Simulation summary

Crystal	Space group	Functional	400–700 nm absorption cross section per volume of a sphere in water in the small-particle limit [μm²/μm³]	700–1350 nm absorption cross section per volume of a sphere in water in the small-particle limit [μm²/μm³]
Y2LaAs3	Immm, No. 71	r²SCAN+rVV10	11	4.2